{"formula": "Ni-Al compound NiAl2", "sg": "No. 71", "case": "(001) surface plane, 8.0 Å slab", "xc": "PBE", "mean distance to the nearest neighbour [Å]": 2.570, "distance between the film's outermost nuclei [Å]": 6.725, "shortest distance between two atoms [Å]": 2.555}
{"formula": "B1 scandium nitride(001) slab", "case": "9.0 Å slab", "xc": "BLYP", "surface energy [J/m2]": 0.97}